Crystal; Case; Method; Remark; Shortest C-Ta bond length between adsorbate and surface [Å]
benzene adsorbed on bare θ-TaN(0001), ending in Ta; coverage 1.12 per nm², intact; vdW-DF2; the surface is metastable, as it has a lower form; 2.46
CF2 adsorption complex on clean Ta(110); coverage 0.81 per nm², intact; rev-vdW-DF2; at best metastable, as a reacted form is lower in r2SCAN+rVV10; 2.10